Computed values

We ran G0W0 from HSE06 with spin-orbit coupling on Na3CdBiO (Cmcm) (start: HSE06) and found that its energy margin of the topological classification (G0W0) is 0.31 eV, its E_inv (G0W0, negative for inverted bands) is -0.31 eV and its lasting inversion energy E_inv at the G_0W_0 level is -0.31 eV. We ran G0W0 from HSE06 with spin-orbit coupling on Ag1 As2 Ca1 Hg1 Na1 (P21/m) (start: HSE06) and found that its energy margin of the topological classification (G0W0) is 0.11 eV. When Po2 Sb2 Se1 (R-3m) (start: HSE06) is calculated with G0W0 from HSE06 with spin-orbit coupling, the energy margin of the topological classification (G0W0) is 0.60 eV, the E_inv (G0W0, negative for inverted bands) is -0.86 eV and the lasting inversion energy E_inv at the G_0W_0 level is -0.60 eV. We ran G0W0 from HSE06 with spin-orbit coupling on As2 Sn2 Sr1 (R-3m) (start: HSE06) and found that its energy margin of the topological classification (G0W0) is 0.06 eV, its E_inv (G0W0, negative for inverted bands) is 0.06 eV and its lasting inversion energy E_inv at the G_0W_0 level is 0.06 eV. When Ge2Sb2Te5 (GST) (R-3m) (start: HSE06) is calculated with G0W0 from HSE06 with spin-orbit coupling, the energy margin of the topological classification (G0W0) is 0.58 eV, the E_inv (G0W0, negative for inverted bands) is -0.58 eV and the lasting inversion energy E_inv at the G_0W_0 level is -0.58 eV. We ran G0W0 from HSE06 with spin-orbit coupling on Bi2 Ge1 Po2 Te2 (R-3m) (start: HSE06) and found that its energy margin of the topological classification (G0W0) is 0.17 eV, its E_inv (G0W0, negative for inverted bands) is -0.22 eV and its lasting inversion energy E_inv at the G_0W_0 level is -0.17 eV. We ran G0W0 from HSE06 with spin-orbit coupling on Ge1 Sb4 Te4 (P-3m1) (start: HSE06) and found that its energy margin of the topological classification (G0W0) is 0.47 eV and its E_inv (G0W0, negative for inverted bands) is -0.47 eV. We ran G0W0 from HSE06 with spin-orbit coupling on As1 Cd1 Sn2 (P-3m1) (start: HSE06) and found that its energy margin of the topological classification (G0W0) is 0.18 eV.